First-principles data

rev-vdW-DF2 gives the dissociation of adsorbed HI into adsorbed H and I on Ru(0001) with 11.8 preadsorbed F atoms per nm² (lateral cell area: 1.02 nm²) (remark: not checked against measurements) a ΔE_rxn (species adsorbed separately) of -0.91 eV.
rev-vdW-DF2 predicts that fluorine loss from adsorbed MoF6 (MoF6* → MoF5* + F*) on the Mo/Si-terminated (110) slab of tetragonal MoSi2 (remark: this method puts whole depositions too far uphill) has a ΔE_rxn (species adsorbed separately) of -1.81 eV.
RPBE//rev-vdW-DF2 predicts that the reaction Al(N(CH3)2)2(hfac)* → Al(N(CH3)2)2* + hfac* on Al/Cu-terminated η2-CuAl(001) (axes b < c < a) (hfac: hexafluoroacetylacetonate) (remark: this method puts whole depositions too far uphill) has a ΔE_rxn (species adsorbed separately) of -0.04 eV.
optB88-vdW//rev-vdW-DF2 predicts that the reaction Ru(C6H6)(chd)* → Ru(chd)* + C6H6* on Al/Ru-terminated RuAl(110) (chd: 1,3-cyclohexadiene) (remark: this method puts whole depositions too far uphill) has a ΔE_rxn (species adsorbed separately) of -2.08 eV.
RPBE//rev-vdW-DF2 gives N2H4* → 2 NH2* on Cp-precovered Rh(211) (1.7 Cp/nm²) (lateral cell area: 1.78 nm²) (remark: not checked against measurements; the search may have missed a lower arrangement of the layer) a ΔE_rxn (species adsorbed separately) of -2.27 eV.
r2SCAN+rVV10//rev-vdW-DF2 gives SiHF* → SiH* + F* on Pt(111) (remark: not checked against measurements) a ΔE_rxn (species adsorbed separately) of 1.51 eV.
rev-vdW-DF2 gives the surface step SiH4* + Br* → SiH3* + HBr* on the Si-terminated Mo3Si(110) surface carrying 7.4 preadsorbed Br per nm² (lateral cell area: 1.35 nm²) (remark: not checked against measurements; the layer rearranges into a higher form than its reference, and a lower one may exist; an adsorbed state may be short-lived) a ΔE_rxn (species adsorbed separately) of 0.42 eV.
optB88-vdW//rev-vdW-DF2 gives the reaction Zr(CH3CH(CH2)CH3)I3* + H* → ZrI3* + CH3CH(CH3)CH3* on Al-terminated D023-ZrAl3(110) (remark: this method puts whole depositions too far uphill) a ΔE_rxn (species adsorbed separately) of -0.05 eV.
rev-vdW-DF2 gives the reaction Al(CH3)2F* → Al(CH3)2* + F* on Al-terminated NiAl(100) (remark: this method puts whole depositions too far uphill) a ΔE_rxn (species adsorbed separately) of -0.21 eV.
rev-vdW-DF2 predicts that the reaction Hf(NH)I3* → HfNI3* + H* on Hf/N-terminated HfN(100) (remark: this method puts whole depositions too far uphill) has a ΔE_rxn (species adsorbed separately) of 0.37 eV.
optB88-vdW//rev-vdW-DF2 gives SiH2Cl2* → SiH2Cl* + Cl* on Co/Si-terminated CoSi(100) with 1.9 EtCp/nm² preadsorbed (lateral cell area: 1.56 nm²) (remark: not checked against measurements; it may split as it lands) a ΔE_rxn (species adsorbed separately) of -0.02 eV.
RPBE//rev-vdW-DF2 predicts that CCC* → C2* + C* on aluminum/copper-terminated θ-CuAl2(101) (remark: not checked against measurements; the surface itself rearranges) has a ΔE_rxn (species adsorbed separately) of 0.75 eV.